Calculated properties

Compound	Symmetry	Case	Theory	Specific surface energy [J m⁻²]
Bi₄MnS₇ (010) surface	C2/m	terminated by Bi₄MnS₇ over Bi₄MnS₇	DFT-r2SCAN	0.44
PNF₂ (010) surface	Cmc2₁	terminated by 2 F over P	r2SCAN+rVV10	0.13
CaCuSi4O10	P4/ncc	(102) surface, ending in O over O and Cu	DFT-r2SCAN	1.68
YMoC₂ (001) surface	Pnma	terminated by C over Mo	DFT-r2SCAN	1.77
TaPd	P4/nmm	(101) surface, ending in Ta over Pd	DFT-r2SCAN	2.65
rutile MgF2	P42/mnm	(100) surface, ending in F over Mg	DFT-r2SCAN	0.88
Sn₅Se₇ (010) surface	C2/m	terminated by Sn₅Se₇ over Sn₅Se₇	r2SCAN+rVV10	0.42
Sc₂GeS₄ (100) surface	Pnma	terminated by S over Ge	DFT-r2SCAN	0.38